Calculated properties

trigonal InBN2 (P3m1, #156) by PBE → lowest optical phonon at the zone centre (negative if imaginary) -131.0 cm⁻¹
rhombohedral GePbC2 (R3m, #160) by PBEsol → volume 17.3 Å³/atom